Simulation summary

ZrSi on diamond(001) | r2SCAN with HSE06 band edges (remark: this method failed its lab check) | barrier height ΦBn: 3.89 eV | barrier height ΦBp: 1.40 eV
tetragonal YB₄(100)/trigonal CaZn₂As₂(0001) stack | r2SCAN+rVV10 (remark: this method failed a lab check: work of separation) | W_sep: 2.05 J m-2